First-principles data

Compound & Symmetry & System & Theory & Remark & Result \\
\hline
HfZrO4 (hafnium zirconate) & Pc & H–C defect pair (H_i–C_O), O site, 1 Hf + 2 Zr neighbours at a mean 2.11 Å, net moment 0 μB at charge +1 and 1 μB at charge 0 & HISS & a lower electronic state was found; one charge is never the lowest (negative U); the carrier changes its orbital on the way; one vibration describes it poorly; from an extrapolated curve; such barriers missed their lab check, and real ones can be far lower & classical electron-capture energy barrier from the crossing of the configuration-coordinate curves, initial charge +1 0.13 eV; ΔEb for e⁻ capture (Marcus), initial charge state +1 0.02 eV \\
MgO (magnesium monoxide) & - & Pt-on-Mg substitution, spin state with total moment 0 μB for defect charge +2 and 1 μB for defect charge +1 & HISS & the carrier changes its orbital on the way; from an extrapolated curve; such barriers missed their lab check, and real ones can be far lower & classical electron-capture energy barrier from the crossing of the configuration-coordinate curves, initial charge +2 1.07 eV \\
GaN (gallium mononitride) & - & H–Sn defect pair (H_i–Sn_Ga), overall spin moment 0 μB when the defect charge is +2, 1 μB when it is +1, metastable arrangement when it is +2 & hybrid DFT (HSE06) & one charge is never the lowest (negative U); the pair isn't bound at some charges; one vibration describes it poorly; from an extrapolated curve; such barriers missed their lab check, and real ones can be far lower & classical electron-capture energy barrier from the crossing of the configuration-coordinate curves, initial charge +2 0.25 eV; ΔEb for e⁻ capture (Marcus), initial charge state +2 0.08 eV; Marcus activation energy for hole capture by the defect in charge state +1 0.08 eV \\
AlN (aluminium nitride) & - & H–Sc defect pair (H_i–Sc_Al), overall spin moment 0 μB when the defect charge is +1, 1 μB when it is 0, metastable arrangement when it is +1 & hybrid DFT (HSE06) & one charge is never the lowest (negative U); one vibration describes it poorly; such barriers missed their lab check, and real ones can be far lower & hole capture barrier Eb (classical, CCD, initial charge state q = 0) 0.05 eV \\
bixbyite diindium trioxide & - & Ag-on-In substitution, 6-coordinate In site, mean In–O bond length 2.18 Å, spin-only moments 0 μB (charge +2) and 1 μB (charge +1) & DFT (r2SCAN) & the carrier changes its orbital on the way; from an extrapolated curve; such barriers missed their lab check, and real ones can be far lower & classical electron-capture energy barrier from the crossing of the configuration-coordinate curves, initial charge +2 0.27 eV \\
diamond cubic Si & Fd-3m & Al on Si's site next to interstitial C, net spin 0 μB at charge +1 and 1 μB at charge 0, in a metastable form at charge +1 & DFT (r2SCAN) & the same atoms are lower as another defect; one charge would lose its carrier to a band; such barriers missed their lab check, and real ones can be far lower & hole capture barrier Eb (classical, CCD, initial charge state q = 0) 0.27 eV; Marcus activation energy for hole capture by the defect in charge state 0 0.33 eV \\
Ge (germanium) & - & Li–vacancy defect pair (Li_i–V_Ge), spin state with total moment 2 μB for defect charge -1 and 1 μB for defect charge -2 & DFT (r2SCAN) & the spin is unsure; depends on the cell's size; the carrier changes its orbital on the way; less sure for a partly filled level; from an extrapolated curve; such barriers missed their lab check, and real ones can be far lower & classical electron-capture energy barrier from the crossing of the configuration-coordinate curves, initial charge -1 0.17 eV \\
α-aluminum(III) oxide & - & Nb-on-Al substitution, spin state with total moment 1 μB for defect charge +1 and 2 μB for defect charge 0 & DFT (r2SCAN) & such barriers missed their lab check, and real ones can be far lower & classical electron-capture energy barrier from the crossing of the configuration-coordinate curves, initial charge +1 0.85 eV; ΔEb for e⁻ capture (Marcus), initial charge state +1 0.88 eV; Marcus activation energy for hole capture by the defect in charge state 0 1.76 eV \\
monoclinic InGaZnO4 (indium gallium zinc oxide) & P2/m & vacancy–Zn defect pair (V_Ga–Zn_Ga), ordered cations, spin moment of 1 μB in the -1 charge state and 0 μB in the -2 charge state & DD-r²SCAN & one charge is never the lowest (negative U); the spin is unsure; the pair isn't bound at some charges; one vibration describes it poorly; such barriers missed their lab check, and real ones can be far lower & classical electron-capture energy barrier from the crossing of the configuration-coordinate curves, initial charge -1 0.04 eV; ΔEb for e⁻ capture (Marcus), initial charge state -1 0.03 eV; Marcus activation energy for hole capture by the defect in charge state -2 0.23 eV \\
m-hafnium(IV) oxide & - & Si–C defect pair (Si_Hf–C_O), 3-coordinate O site, mean O–Hf bond length 2.08 Å, spin-only moments 1 μB (charge +3) and 0 μB (charge +2) & DFT (r2SCAN) & it has rearranged away from the named sites; such barriers missed their lab check, and real ones can be far lower & classical electron-capture energy barrier from the crossing of the configuration-coordinate curves, initial charge +3 0.52 eV; ΔEb for e⁻ capture (Marcus), initial charge state +3 0.34 eV \\
InP (indium monophosphide) & - & Pd-on-In substitution, spin state with total moment 2 μB for defect charge -1 and 1 μB for defect charge -2 & HISS & the spin is unsure; from an extrapolated curve; such barriers missed their lab check, and real ones can be far lower & classical electron-capture energy barrier from the crossing of the configuration-coordinate curves, initial charge -1 0.03 eV; hole capture barrier Eb (classical, CCD, initial charge state q = -2) 2.19 eV \\
β-Ga2O3 & C2/m & Se on O's site, on the O site with 4 Ga neighbours at a mean 2.01 Å, net spin 0 μB at charge +4 and 1 μB at charge +3, in a metastable form at charge +3 & DD-r²SCAN & it has rearranged away from the named sites; one charge is never the lowest (negative U); an unsure charge correction; the host also self-traps holes; such barriers missed their lab check, and real ones can be far lower & hole capture barrier Eb (classical, CCD, initial charge state q = +3) 0.11 eV \\
hexagonal La2O3 & P-3m1 & Ti on La's site, net spin 1 μB at charge 0 and 0 μB at charge -1, in a metastable form at charge 0 & DFT (r2SCAN) & the spin is unsure; one vibration describes it poorly; such barriers missed their lab check, and real ones can be far lower & classical electron-capture energy barrier from the crossing of the configuration-coordinate curves, initial charge 0 0.17 eV \\
m-zirconium(IV) oxide & - & Pt-on-Zr substitution, spin state with total moment 2 μB for defect charge +2 and 1 μB for defect charge +1 & HISS & the same atoms are lower as another defect; the host also self-traps holes; such barriers missed their lab check, and real ones can be far lower & hole capture barrier Eb (classical, CCD, initial charge state q = +1) 0.03 eV; Marcus activation energy for hole capture by the defect in charge state +1 0.03 eV \\
zircon-type hafnium(IV) silicate & - & Cu-on-Hf substitution, spin state with total moment 1 μB for defect charge -2 and 0 μB for defect charge -3 & HISS & such barriers missed their lab check, and real ones can be far lower & classical electron-capture energy barrier from the crossing of the configuration-coordinate curves, initial charge -2 0.35 eV; ΔEb for e⁻ capture (Marcus), initial charge state -2 0.32 eV \\
anatase titanium(IV) oxide & - & N-on-O substitution, spin state with total moment 0 μB for defect charge +7 and 1 μB for defect charge +6 & DD-r²SCAN & it has rearranged away from the named sites; the same atoms are lower as another defect; one charge is never the lowest (negative U); an unsure charge correction; one vibration describes it poorly; the host also self-traps holes; such barriers missed their lab check, and real ones can be far lower & hole capture barrier Eb (classical, CCD, initial charge state q = +6) 0.00 eV; Marcus activation energy for hole capture by the defect in charge state +6 0.00 eV \\
4H-carborundum & - & H–vacancy defect pair (H_i–V_C), C(k) site, total magnetization 0 μ_B (q = +1) and 1 μ_B (q = 0) & hybrid DFT (HSE06) & from an extrapolated curve; such barriers missed their lab check, and real ones can be far lower & classical electron-capture energy barrier from the crossing of the configuration-coordinate curves, initial charge +1 0.40 eV \\
ZnO (zinc monoxide) & - & vacancy–In defect pair (V_Zn–In_Zn), spin state with total moment 2 μB for defect charge +1 and 1 μB for defect charge 0 & DFT (r2SCAN) & one charge would lose its carrier to a band; depends on the cell's size; from an extrapolated curve; such barriers missed their lab check, and real ones can be far lower & classical electron-capture energy barrier from the crossing of the configuration-coordinate curves, initial charge +1 1.45 eV \\
tetragonal rutile tin(IV) oxide & - & Tc-on-Sn substitution, spin state with total moment 2 μB for defect charge +1 and 3 μB for defect charge 0 & HISS & such barriers missed their lab check, and real ones can be far lower & classical electron-capture energy barrier from the crossing of the configuration-coordinate curves, initial charge +1 0.42 eV; ΔEb for e⁻ capture (Marcus), initial charge state +1 0.48 eV; Marcus activation energy for hole capture by the defect in charge state 0 0.14 eV \\
wurtzite beryllium monoxide & - & interstitial H, spin state with total moment 1 μB for defect charge 0 and 0 μB for defect charge -1 & DFT (r2SCAN) & one charge is never the lowest (negative U); such barriers missed their lab check, and real ones can be far lower & classical electron-capture energy barrier from the crossing of the configuration-coordinate curves, initial charge 0 0.55 eV; ΔEb for e⁻ capture (Marcus), initial charge state 0 0.48 eV; hole capture barrier Eb (classical, CCD, initial charge state q = -1) 0.57 eV; Marcus activation energy for hole capture by the defect in charge state -1 0.28 eV \\
quartz-type germanium(IV) oxide & - & vacancy on the O sublattice, overall spin moment 1 μB when the defect charge is +1, 0 μB when it is 0, metastable arrangement when it is 0 & hybrid DFT (HSE06) & one charge is never the lowest (negative U); from an extrapolated curve; such barriers missed their lab check, and real ones can be far lower & hole capture barrier Eb (classical, CCD, initial charge state q = 0) 1.35 eV \\
GaP (gallium monophosphide) & - & vacancy on the Ga sublattice, spin state with total moment 1 μB for defect charge -2 and 0 μB for defect charge -3 & DD-r²SCAN & from an extrapolated curve; such barriers missed their lab check, and real ones can be far lower & classical electron-capture energy barrier from the crossing of the configuration-coordinate curves, initial charge -2 0.61 eV; hole capture barrier Eb (classical, CCD, initial charge state q = -3) 1.88 eV \\
C-type yttrium sesquioxide & - & Ti-on-Y substitution, 6-fold O-coordinated Y site, mean distance 2.28 Å, total magnetic moment 1 μB for q = +2 and 0 μB for q = +1, metastable configuration for q = +1 & HISS & the host also self-traps holes; such barriers missed their lab check, and real ones can be far lower & hole capture barrier Eb (classical, CCD, initial charge state q = +1) 0.10 eV \\
GaAs (gallium monoarsenide) & - & vacancy–S defect pair (V_Ga–S_As), spin state with total moment 2 μB for defect charge 0 and 1 μB for defect charge -1 & DFT (r2SCAN) & the spin is unsure; depends on the cell's size; from an extrapolated curve; such barriers missed their lab check, and real ones can be far lower & hole capture barrier Eb (classical, CCD, initial charge state q = -1) 0.00 eV; Marcus activation energy for hole capture by the defect in charge state -1 0.00 eV \\